DFT results

Ta3O8 [Pmc21] | HSE06 | ΔH_f: -2.7 eV atom⁻¹